| crystal | case | method | remark | domain wall energy per unit area [mJ/m²] |
|---|---|---|---|---|
| 180-degree domain wall lying in (010) in ferroelectric Pca21 Hf$_{0.944}$Y$_{0.028}$Nb$_{0.028}$O$_2$ | tetragonal pattern uninterrupted at the wall, in-register polar layers, 216-site random-alloy model, one configuration only | PBEsol on r2SCAN+rVV10 geometries | not checked against measurements | 424 |